At the DFT-HSE06 level, Nb2Ir2GaBi (space group Fdd2) shows a computed widest gap near the Fermi level of 1.100 eV and a computed gap between filled and empty levels of 1.100 eV.